Within r2SCAN+rVV10, MoCl5 adsorbed on a full inhibitor layer of trichloro(propyl)silane (bound by Si(nPr)Cl3 + H* → SiC3H7Cl2* + HCl; 2.6 per nm²) on amorphous Si3N4 with 4.3 NH2 and 4.3 NH per nm² (1.16 nm² cell) (remark: one patch of a glass that a learned potential made; the slab has a lower form) is found to have a shortest distance from the molecule's Mo to an inhibitor's Cl of 3.88 Å, a height of the precursor's Mo above the undisturbed layer's top heavy atom of 0.2 Å and a net Bader charge of the adsorbed molecule of -0.25 e.